Formula, Symmetry, System, Functional, Result
La3V2N6, I4/mmm, "face: (1 0 0), rich: N", DFT (r2SCAN), "(100) surface energy γ for the lowest-energy termination at the nitrogen-rich limit 1.22 J m-2; Φ of the (100) surface (lowest-energy termination, N-rich limit) 2.79 eV"
monoclinic ordered Hf1.5Zr0.5N, C2/m, "face: (1 0 0), rich: N", DFT (r2SCAN), (100) surface energy γ for the lowest-energy termination at the nitrogen-rich limit 2.31 J m-2